Simulation summary

Formula & Symmetry & Case & Functional & Density of states within about 0.4 eV of the Fermi level [states/eV per atom] \\
\hline
BaAuZnIn & R3m & neutral point defect V$_\text{In}$, 32-atom cell & r²SCAN & 0.618 \\